{"compound": "Ir₂TiWO₈", "space_group": "Immm", "system": "(001) face, 9.8 Å thin film", "method": "GGA-PBEsol", "density of states within about 0.2 eV of the Fermi level [states/eV per atom]": 0.323}
{"compound": "Zr4CN3", "space_group": "Pm-3m", "system": "neutral N vacancy, 32-atom cell", "method": "GGA-PBEsol", "density of states within about 0.4 eV of the Fermi level [states/eV per atom]": 0.301}
{"compound": "AuNi₂Ir", "space_group": "Pmmm", "method": "MACE-MPA-0 (machine-learned potential)", "volume [Å³/atom]": 13.6}
{"compound": "ordered BaI₁.₂₅Cl₀.₇₅", "space_group": "Pm", "method": "PET-OMAD-S (machine-learned potential)", "shear modulus (Hill average) [GPa]": 10.02, "Young's modulus (Hill average) [GPa]": 26.40, "highest zone-centre vibration of the computed cell [cm⁻¹]": 170.3, "Poisson's ratio (Hill average)": 0.317, "longitudinal speed of sound in a polycrystal [km/s]": 2.768, "transverse speed of sound in a polycrystal [km/s]": 1.432}
{"compound": "HfLi₂F₆", "space_group": "P3̄1m", "system": "(112̄0) face, 5.0 Å thin film", "method": "WC", "remark": "doubtful: it includes the strain energy of another functional's geometry", "surface energy [J/m2]": 0.52}
{"compound": "rock-salt LiBr", "space_group": "Fm-3m", "system": "(001) surface, 8.3 Å film", "method": "HSE06@PBE", "ionization energy [eV]": 7.39}
{"compound": "Sn₃HfS₈", "space_group": "R3̄m", "system": "antimony replacing sulfur (Sb_{S}) (next to 3 Sn), 1 of 32 replaced", "method": "optB88-vdW", "calculated gap between filled and empty levels [eV]": 0.000}
{"compound": "ordered GaTe₀.₅Se₀.₅", "space_group": "R3m", "system": "ultrathin sheet, number of layers: 2", "method": "SevenNet-0+D3(BJ) (machine-learned potential)", "cleavage energy [J/m2]": 0.33}
{"compound": "TaLaBa₂O₆", "space_group": "C2/m", "system": "(010) face, 6.1 Å thin film", "method": "HSE06@PBE", "ionization energy [eV]": 5.70}
{"compound": "Ga₅CoY", "space_group": "P4/mmm", "system": "manganese replacing cobalt (Mn_{Co}), 1 of 4 replaced", "method": "MACE-MPA-0 (machine-learned potential)", "substitution energy [eV]": 0.78}
{"compound": "rutile VO2", "space_group": "P42/mnm", "system": "(100) surface, 4.5 Å film", "method": "GGA-PBEsol", "work function [eV]": 5.44, "lab value": "VO2 (P21/c): work function 4.81 eV"}
{"compound": "TaNbC", "space_group": "P3m1", "system": "(11-20) surface, 4.7 Å film", "method": "GGA-PBE", "remark": "doubtful: it includes the strain energy of another functional's geometry", "surface energy [J/m2]": 3.17}
{"compound": "In4AsP3", "space_group": "P-43m", "method": "GGA-PBE", "volume [Å³/atom]": 27.2}
{"compound": "ordered In₀.₆Al₀.₄P₀.₄As₀.₆", "space_group": "Cm", "system": "(010) face, 4.1 Å thin film", "method": "r²SCAN", "ionization energy [eV]": 5.69}
{"compound": "Bi₂Te₃", "space_group": "R3̄m", "system": "ultrathin sheet, number of layers: 3", "method": "DFT-LDA", "electron affinity [eV]": 4.80, "lab value": "Bi2Te3 (R-3m): electron affinity 5.2 eV"}
{"compound": "Ir₃Pa", "space_group": "P4/mmm", "system": "neutral protactinium on the iridium site (Pa_{Ir}) (site 2 of 2), (001) biaxial strain ε = +2.4%, 32-atom cell, Ir-rich limit", "method": "r²SCAN", "remark": "doubtful: it includes the strain energy of another functional's geometry", "formation energy [eV]": 5.32}
{"compound": "Ti₂Na₂Sb₂O", "space_group": "I4/mmm", "system": "magnesium replacing sodium (Mg_{Na}), 1 of 10 replaced", "method": "GGA-PBEsol", "lattice constant a [Å]": 4.098, "lattice constant c [Å]": 16.56, "mean distance from the doped site to its 6 nearest neighbours [Å]": 2.864, "change in volume per atom [%]": -0.562}
{"compound": "ordered In₀.₄Ga₀.₆As₀.₆Sb₀.₄", "space_group": "P1", "system": "germanium replacing antimony (Ge_{Sb}) (next to 1 Ga and 3 In), 1 of 6 replaced", "method": "GGA-PBEsol", "remark": "doubtful", "substitution energy [eV]": 0.41}
{"compound": "SiSe₂", "space_group": "Ibam", "system": "boron replacing silicon (B_{Si}), with 12.5% boron", "method": "PBE+D3(BJ)", "calculated widest gap near the Fermi level [eV]": 1.255, "calculated gap between filled and empty levels [eV]": 0.000, "lab value": "undoped SiSe2 (phase not stated): band gap 2.4 eV"}
{"compound": "ordered Cd₀.₂₅Zn₀.₇₅O", "space_group": "Cm", "system": "neutral vacancy on the cadmium sublattice (V_{Cd}) (site 2 of 2), 32-atom supercell", "method": "PBE+D3(BJ)+U", "net spin moment of the cell [μB]": 1.968, "largest spin moment on one atom [μB]": 0.370}
{"compound": "Ca₂AsH", "space_group": "P4/mmm", "system": "neutral vacancy on the arsenic sublattice (V_{As}), 32-atom supercell", "method": "GGA-PBEsol", "mean outward shift of the defect site's first shell of neighbours [Å]": 0.066, "largest shift of a host atom [Å]": 0.077}
{"compound": "CuBi2", "space_group": "I4/mcm", "system": "(101) surface, 6.6 Å film", "method": "DFT-LDA", "remark": "doubtful", "density of states within about 0.2 eV of the Fermi level [states/eV per atom]": 0.346}
{"compound": "SnAg₂BaS₄", "space_group": "I222", "system": "(001) face, 12.5 Å thin film", "method": "PBEsol+D3(BJ)", "ionization energy [eV]": 5.00}
{"compound": "TaSiC₂", "space_group": "P6₃mc", "system": "neutral vacancy on the carbon sublattice (V_{C}) (next to 1 Si and 3 Ta), 32-atom supercell", "method": "GGA-PBE", "density of states within about 0.4 eV of the Fermi level [states/eV per atom]": 0.340}